DFT results

crystal & symmetry & case & method & remark & result \\
\hline
the gas-phase dissociative electron attachment e⁻ + PhNHMe → Ph + NHMe⁻ & - & parent molecule: N-methylaniline & PBE0-D3(BJ)//ωB97X-D3(BJ) & not checked against measurements & thermochemical onset at 0 K 3.94 eV \\
the gas-phase reaction CH3C(O)OH + cyclo[NHSiH2NHSiH2] → CH3C(O)OSiH2NHSiH2NH2 & - & second reactant: a molecular model of a silazane ring of two Si; surface modeled: silicon nitride & transition-state theory with Eckart tunneling on PW6B95-D3(BJ)//ωB97X-D3(BJ) & not checked against measurements; a structure keeps a stray imaginary mode; overstated, as the saddle lies below the reactants & log₁₀[k$_{∞}$(100 °C)/(cm³ molec⁻¹ s⁻¹)] -12.4; log₁₀[k$_{∞}$(200 °C)/(cm³ molec⁻¹ s⁻¹)] -13.0; log₁₀[k$_{∞}$(300 °C)/(cm³ molec⁻¹ s⁻¹)] -13.3; log₁₀[k$_{∞}$(400 °C)/(cm³ molec⁻¹ s⁻¹)] -13.5 \\
quartz (silicon dioxide) & P3$_{2}$21, trigonal & vacancy on the O sublattice, net spin 0 μB at charge 0 and 1 μB at charge -1 & DD-r²SCAN & the same atoms are lower as another defect; from an extrapolated curve; such barriers missed their lab check, and real ones can be far lower & classical e⁻ capture barrier (CCD curve crossing, q$_{initial}$ = 0) 0.14 eV; E$_{b}$ (Marcus), electron capture, q = 0 0.13 eV \\
H-transfer step from adsorbed Ni(CH$_{2}$CHCH$_{2}$)$_{2}$ to the Ni(111) surface, Ni(CH$_{2}$CHCH$_{2}$)$_{2}$* → Ni(CH$_{2}$CHCH$_{2}$)(CH$_{2}$CHCH)* + H* & - & - & RPBE//rev-vdW-DF2 & this method puts whole depositions too far uphill & reaction energy with each species adsorbed separately -0.61 eV \\
otherwise clean Si(001)-2×1 with an in-plane strain of −3.0% & - & reaction SiH3* → SiH2* + H* (decomposition of an adsorbed fragment; the group's H moves to a surface Si atom that is three or more bonds from its site, and its Si atom bonds to a surface Si atom that is two bonds from its site) at the two atoms of one dimer (Si-SiH3 and Si-H), 2.22 nm² cell & r²SCAN+rVV10 & not checked against measurements; a state with two lone dangling bonds may have a lower, spin-polarized form & reaction energy -0.66 eV \\
loss of H⁺ from the neutral complex [MnO$_{2}$(OH)$_{2}$] to give [MnO$_{3}$(OH)]⁻ in water & - & - & r²SCAN-D4/SMD//B3LYP-D4 with no outer waters and a literature proton hydration energy & the same calculation in ωB97M-V/SMD missed its lab check; the method's mean absolute error on like measurements is 4.0 log units & −log₁₀ K$_{a}$ (T = 25 °C) -1.5 \\
Mg_Co in FM Co(0001) (site depth 1.9 Å) & - & - & r²SCAN+rVV10 on rescaled rev-vdW-DF2 geometries & the same calculation in rev-vdW-DF2 missed its lab check on pure metals & E$_{sub}$ (Mg from Mg(s), Co to FM Co(s)) 1.15 eV; E$_{seg}$ (vs. equivalent site 4.0 Å deep, negative when this site is preferred) 0.08 eV \\
dissociation of gaseous Bi(NH$_{2}$) into Bi and NH$_{2}$ & - & - & PBE0-D3(BJ)//ωB97X-D3(BJ) & not checked against measurements & bond dissociation energy D_0 2.03 eV \\
[ReO$_{3}$(OH)(H$_{2}$O)] (solvent: water) & - & distorted trigonal bipyramidal, singlet & B3LYP-D4/C-PCM with no outer waters & - & maximum harmonic frequency ω$_{max}$ 3816 cm^-1 \\
amorphous Si3N4 with 4.3 NH2 and 4.3 NH per nm² & - & reaction OctPO3H2 → C8H18O3P* + H* (by O-H scission, opening one of the surface's Si-N bonds; OctPO3H2 = octylphosphonic acid), 2.33 nm² cell & r²SCAN+rVV10 & this method missed its lab check on barriers; a higher saddle may lie on the way; its edge-sharing tetrahedra may be unusually reactive; one patch of a glass that a learned potential made; the slab has a lower form & transition-state energy relative to the adsorbed state 0.09 eV; transition-state energy referenced to the reactants at infinite separation -1.79 eV; maximum barrier from a local minimum on the reaction path 0.20 eV \\
β-gallium(III) oxide & C2/m, monoclinic & Cl incorporated on the O sublattice paired with N incorporated on the O sublattice, charge 0, on the O site with 3 Ga at 1.84 to 1.94 Å and the O site with 4 Ga at 1.87 to 2.07 Å, atom: N with 4 Ga at 1.87 to 1.96 Å, part of the defect & PBEsol ΔSCF on r²SCAN geometries & such values missed their lab check & N 1s core-level shift with respect to N_O in the -1 charge state 0.66 eV \\
molybdenum disilicide & - & [1-11] step on the (110) surface, C11b structure, unreconstructed, one layer high, from the vicinal (4 3 -1) surface with terraces 13.7 Å wide, lowest-energy edge termination in PBEsol at midway chemical potentials, whose least coordinated atom is Si with 5 neighbours, stoichiometric, for the Mo atom with 9 neighbours within 3.13 Å & PBEsol & - & atomic shift from the bulk-truncated position perpendicular to the vicinal plane (positive toward the vacuum) 0.00 Å; mean bond-length relaxation (d − d$_{bulk}$)/d$_{bulk}$ -0.2 %; centroid of the occupied d-projected DOS with respect to E$_{F}$ -2.60 eV \\
monoclinic hafnia & - & As incorporated on the O sublattice, on the O site with 3 Hf neighbours at a mean 2.08 Å, net spin 0 μB at charge +1 and 1 μB at charge 0 & r2SCAN & it has rearranged away from the named sites; a lower electronic state was found; one charge is never the lowest (negative U); the host also self-traps holes; such values missed their lab check & spectral width of the emission at T = 0 K (h⁺ capture, initial q = 0) 0.44 eV \\
Hf$_{0.5}$Zr$_{0.5}$O$_{2}$ in the tetragonal P42/nmc phase with 6.25% yttrium and 6.25% tantalum substitution on the cation sublattice & - & clamped to the polar phase's (001) plane at -2% biaxial strain, in its own lowest orientation, one quasi-random Hf14Zr14Y2Ta2O64 cell & r²SCAN+rVV10 & - & average AIM (Bader) charge of Y 2.26 e; average AIM (Bader) charge of Hf 2.73 e; average AIM (Bader) charge of Zr 2.70 e; average AIM (Bader) charge of Ta 3.00 e; average AIM (Bader) charge of O -1.35 e \\
zinc-blende AlAs & F-43m & Ir on Al's site & DD-RSH-CAM & - & closest iridium–arsenic distance, charge state +2 2.37 Å; Ir dopant offset from the lattice site at q = +2 0.06 Å; closest iridium–arsenic distance, charge state 0 2.38 Å; Ir dopant offset from the lattice site at q = 0 0.24 Å; closest iridium–arsenic distance, charge state -1 2.43 Å; Ir dopant offset from the lattice site at q = -1 0.02 Å \\
amorphous In-Ga-Zn oxide (In:Ga:Zn = 1:3:6) & - & Ga atom (bonded to 4 O at 1.83 to 1.99 Å), defect-free, quenched sample 3 & HSE06 on r²SCAN geometries & such values missed their lab check; a learned potential made the glass & ⁷¹Ga quadrupole coupling constant (C_Q) 24.9 MHz \\
Σ5 (210)[001] symmetric tilt grain boundary in diamond-cubic C & - & - & HSE06 & from thin grains and few k-points, so it can be tenths of an eV off & calculated band gap 5.14 eV; highest occupied eigenvalue relative to the bulk VBM -0.16 eV; lowest unoccupied level relative to the bulk conduction band minimum -0.38 eV \\
organosilicate glass (SiCOH) with CH2 as a quarter of its bridges (modelled as Si32C16O48H32) & - & reaction Si-C + H2O → Si-OH + H-C of one molecule with one Si-C bond, at one 1.87 Å bond picked as typical, with the attacked Si bonded to 2 O and 2 C, and the leaving C to 2 H and 2 Si at angles of 108°, 108° and 120° to the bond, in the product & r²SCAN+rVV10 & the glass is a bond-switching model & interatomic distance from the attacked Si center to the leaving-group C 3.33 Å; Si(attacked)–O(molecule) distance 1.65 Å; separation of the migrating hydrogen from the molecule-derived oxygen 2.47 Å; d(C_leaving–H_transferred) 1.09 Å \\
reaction Mo((CH3)3CN)2(NH2)* → Mo((CH3)3CNH)((CH3)3CN)(NH)* on Mo/N-terminated β-Mo2N(001) & - & - & rev-vdW-DF2 & this method puts whole depositions too far uphill; the program warned about an electronic state & reaction energy with each species adsorbed separately 0.22 eV \\
wurtzite ZnO alloyed with Ca at 50% of the cation sites & - & stress-free, one quasi-random Zn24Ca24O48 cell, uniform polarization reversal through the layered hexagonal structure & r²SCAN+rVV10 & - & saddle-point volume per cation site 27.28 Å3; ratio of lattice constants c/a at the transition state 1.276; calculated band gap (at the transition state) 2.29 eV \\
Rh(acac)3* → Rh(acac)2* + acac* on O-precovered Rh(111) (5.1 O/nm²) & - & 1.57 nm² cell, acac: acetylacetonate & optB88-vdW//rev-vdW-DF2 & the same calculation in rev-vdW-DF2 missed its lab check on clean surfaces' barriers; DFT didn't follow the whole path & reaction barrier measured from the adsorbed reactant 1.07 eV \\
5-layer stack of WS2 in AbA BaB CbC BcB CbC stacking & - & sites lettered from the bottom, anions in capitals & HSE06 on r²SCAN+rVV10 geometries & not checked against measurements & CBM at 0.53 of Γ→K vs. vacuum (top surface) -3.826 eV; CBM weight on layer 1 from the bottom 4 %; CBM weight on layer 2 from the bottom 14 %; CBM weight on layer 3 from the bottom 33 %; CBM weight on layer 4 from the bottom 35 %; CBM weight on layer 5 from the bottom 14 % \\
Nb(110) with one Nb atom 4.6 Å below the surface replaced by P & - & - & BEEF-vdW on rescaled rev-vdW-DF2 geometries & the same calculation in rev-vdW-DF2 missed its lab check on pure metals & substitution energy E$_{sub}$ with PH$_{3}$ gas minus 3/2 H$_{2}$ as the P reservoir and solid Nb as the Nb reservoir -1.24 eV \\
free pair of neutral chromium and platinum atoms & - & lowest electronic state found, relative to the separate atoms & scalar-relativistic ωB97M-V & not checked against measurements; lacks spin-orbit coupling, which matters here & pair potential V(r) at r = 1.6 Å 6.089 eV; pair potential V(r) at r = 1.8 Å 0.671 eV; pair potential V(r) at r = 2 Å -1.487 eV \\